First-principles data

We ran PBEsol on a (100)-oriented surface of CaPdZn2Ge [Imm2] (8.3 Å slab) (remark: doubtful) and found that its density of states within about 0.2 eV of the Fermi level is 0.402 states/eV per atom. When a (110)-oriented surface of Ag2ClBr [I-42d] (10.6 Å slab) is calculated with HSEsol (remark: doubtful: it includes the strain energy of another functional's geometry), the surface energy is 0.14 J/m2. When a (110)-oriented surface of Rb2Cd2SSe2 [C2/m] (12.2 Å slab) is calculated with r2SCAN, the ionization energy is 4.20 eV. When Si at the N position (SiN) (next to 2 Ga and 2 In) in In2Ga2AlN5 [Cm] (1 of 25 replaced) is calculated with r2SCAN, the net spin moment of the cell is 1 μB and the largest spin moment on one atom is 0.204 μB. We ran HSE06 on the (100) surface of Sr2In3Bi2 [C2/m] (11.2 Å film) and found that its density of states within about 0.2 eV of the Fermi level is 0.410 states/eV per atom. We ran r2SCAN on the (100) surface of K2NaNbO4 [I-4] (11.4 Å film) and found that its electron affinity is 1.26 eV. When a 2D form of Pt3TeS2Se3 [Cm] (3 layers thick) is calculated with HSE12 (remark: doubtful), the electron affinity is 4.04 eV. We ran r²SCAN+rVV10 on a 2D form of 2H-tin disulfide (1L nanosheet) and found that its theoretical smallest direct gap is 2.212 eV. Experiment gives bulk SnS2 (CdI2 type (C6), P-3m1) a smallest direct gap of 2.88 eV (direct transition, optical absorption).